With PBEsol, we obtain for La2Ni2ON3 in Fmmm a bulk modulus of 171 GPa. Calculations on Bi3SbS4O4 in Amm2 with PBEsol yield a bulk modulus of 80 GPa. Calculations on BNaO4Ti in No. 82 with MACE-MPA-0 (machine-learned potential) yield a bulk modulus of 55 GPa. With PBE0, we obtain for As2BeK2Rb2 in No. 166 a bulk modulus of 16 GPa. Calculations on CuPd2Sc in No. 123 with PET-OMAD-S (machine-learned potential) yield a bulk modulus of 143 GPa. Calculations on Cd4MgS5 in No. 82 with PET-OMAD-S+D3(BJ) (machine-learned potential) yield a bulk modulus of 64 GPa. With SevenNet-0 (machine-learned potential), we obtain for BaRh2Zn3 in P6/mmm (remark: doubtful: it relaxed to a cell whose proportions differ from the given one's by over 8%) a bulk modulus of 88 GPa. With MACE-MPA-0 (machine-learned potential), we obtain for Hg4SSeTe2 in No. 160 a bulk modulus of 38 GPa. With PET-OMAD-S (machine-learned potential), we obtain for N2OSr3Zn in No. 123 a bulk modulus of 75 GPa. Calculations on CaGe2PdRu in No. 119 with HSE06 yield a bulk modulus of 111 GPa. Calculations on BaCdS2 in No. 166 with PET-OMat-S (machine-learned potential) yield a bulk modulus of 25 GPa. With PBEsol, we obtain for GeNaP in No. 156 a bulk modulus of 42 GPa. Calculations on Ta3MoN4 in P-6m2 with PBEsol yield a bulk modulus of 364 GPa. With PBEsol, we obtain for RbS4TlY2 in No. 187 a bulk modulus of 49 GPa. With SevenNet-0 (machine-learned potential), we obtain for InLa5 in No. 123 (remark: doubtful: it relaxed to a cell whose proportions differ from the given one's by over 8%) a bulk modulus of 31 GPa. With PBEsol, we obtain for C2NbTaW2 in No. 156 a bulk modulus of 290 GPa. With PBEsol, we obtain for CdMgS3Zn in No. 8 a bulk modulus of 65 GPa. Calculations on AsI2Mg4P in No. 10 with PET-MAD-S 1.6+D3(BJ) (machine-learned potential) yield a bulk modulus of 46 GPa. Calculations on LaLuPt2 in Amm2 with HSE06 yield a bulk modulus of 98 GPa. Calculations on Ti3GaB4 in Pmmm with PET-OMAD-S (machine-learned potential) yield a bulk modulus of 186 GPa. With HISS, we obtain for Hg2MgTe4Zn in No. 160 a bulk modulus of 45 GPa. With PBEsol, we obtain for HfScInAl in I4/mmm a bulk modulus of 94 GPa. Calculations on N3Nb2Ti2 in No. 139 with PET-OMat-S (machine-learned potential) yield a bulk modulus of 253 GPa. With PET-OMAD-S (machine-learned potential), we obtain for MoRh5 in P-62m a bulk modulus of 300 GPa.